DFT results

Crystal  Case  Functional  Result
gaseous Al(NEtMe)2⁻  singlet, anion of: bis(ethylmethylamido)aluminium  ωB97X-D3(BJ)  Al–N interatomic distance (central atom to ligand) 1.889 Å; angle N-Al-N 101 °
product complex of the gas-phase ligand exchange Ti(N(CH3)2)4 + Al(CH3)3 → Ti(N(CH3)2)3(CH3) + Al(N(CH3)2)(CH3)2  singlet state  ωB97X-D3(BJ)  r_Al–N (bond formed during the reaction) 1.91 Å; MBO of the Al–N bond that forms in the reaction 0.64
gaseous Al(NMe2)(OiPr)2  -  PBE0-D3(BJ)  d(Al-N), centre to ligand 1.765 Å; d(Al-O), centre to ligand 1.686 Å; intrinsic atomic orbital charge on the central Al 1.35 e; atoms-in-molecules (AIM) charge of the central Al atom 2.49 e
gaseous Al(NH2)2⁺  singlet, cation of: diamidoaluminium  ωB97X-D3(BJ)  Al–N interatomic distance (central atom to ligand) 1.713 Å; angle N-Al-N 180 °